DFT results

Compound & Space group & Case & Method & Remark & Result \\
\hline
one Y atom on free-standing graphene with a divacancy rebuilt as three pentagons and three heptagons & - & where it lands, in a periodic sheet of 70 atoms & r2SCAN+rVV10 & an electronic state is unsure & work function Φ from the vacuum level on the atom's side 3.32 eV \\
gaseous GaCl(NMe2) & - & name: chloro(dimethylamido)gallium & ωB97M-V without VV10//ωB97X-D3(BJ) & not checked against measurements & mean static electronic polarizability volume α′ 12.3 Å3 \\
an isolated pair of neutral O and Cr atoms & - & lowest electronic state found, relative to the separate atoms & scalar-relativistic PBE0 & not checked against measurements & two-body interaction energy at 0.4 Å separation 815.7 eV; two-body interaction energy at 0.45 Å separation 590.6 eV; two-body interaction energy at 0.5 Å separation 425.7 eV; two-body interaction energy at 0.6 Å separation 219.8 eV; two-body interaction energy at 0.7 Å separation 116.0 eV; two-body interaction energy at 0.8 Å separation 63.23 eV \\
molybdenum–iodine neutral-atom pair in isolation & - & putative electronic ground state & scalar-relativistic r2SCAN & - & E$_{HOMO}$ at R = 2.4 Å -4.92 eV \\
the hcp Ru(0001) / 3.5 Cl atoms per nm² / hcp Ru(0001) junction & - & listed from the bottom up, close-packed rows parallel & RPBE & the same calculation in r2SCAN missed its lab check; an idealized interface; the parted faces rebuild; a lower structure may exist & smallest work of separation among the possible fracture planes 2.46 J/m^2 \\
4H-SiC & - & substitutional Pt impurity at the Si site (PtSi), 4H, hexagonal silicon site, +2 charge state, defect density 1e20 cm⁻³, electron-phonon scattering neglected, isotropic average & r2SCAN + T-matrix and Boltzmann transport & this method missed its lab check on dopants that give free carriers & LTC at 300 K with the defect modelled solely by its mass difference ΔM 137 W/(m·K) \\
polar orthorhombic (Pca21) ZrO2 with Ge on 6.25% of the cation sites & - & (001) film at +1% biaxial strain, one quasi-random Zr30Ge2O64 cell, uniform polarization reversal with oxygen crossing the cation planes, through Pbcm & HSE06 on r2SCAN+rVV10 geometries & not checked against measurements & switching barrier E$_{b}$ 215.6 meV per formula unit \\
P6_3mc AlN & - & (0001) film, ε$_{xx}$ = ε$_{yy}$ = +2% & r²SCAN & the same calculation in r2SCAN+rVV10 missed its lab check & high-frequency dielectric constant perpendicular to the c axis 4.24; electronic contribution-only relative permittivity ε$_{∞}$,33, 3 ∥ c 4.39 \\
gas-phase reaction ZnH2 + H2S → ZnH(SH) + H2 & - & - & ωB97M(2)//PBE0-D3(BJ) & not checked against measurements; the barrier from the reactants' complex may be much higher & one-step enthalpic barrier at 298 K, measured from the isolated reactants 68.6 kJ/mol \\
near-interfacial V_O in an amorphous Al$_{2}$O$_{3}$/SiO$_{2}$ bilayer, both layers amorphous & - & 5.9 Å deep in the a-SiO$_{2}$ layer measured from interface 1, bonded to 2 Si & HISS & one site in one model; one charge is only metastable; not converged with the cell's size; the same calculation in HSE06 missed its lab check & E(-1/-2) − E$_{V}$, with E$_{V}$ of amorphous Al$_{2}$O$_{3}$ 7.11 eV \\
hydroxylated TiO$_{2}$ (anatase) (001), 4.7 terminal OH/nm^2 & - & reaction O-H* + SiMe3(NMe2) → O-SiMe3* + HNMe2 (first ligand exchange), surface cell area 1.28 nm² & r2SCAN+rVV10 & the saddle covers only a later part of the step & zero-point correction to the activation barrier (from an intermediate) -0.04 eV; ZPE contribution to the saddle-point energy relative to the separated reactants -0.01 eV \\
Cd & P6$_{3}$/mmc & 1/3[2-1-10](0001) slip & LDA on r2SCAN geometries & not checked against measurements; the true top may lie between two points & unstable stacking energy, atoms relaxed laterally as well as along the fault normal 80.2 mJ/m² \\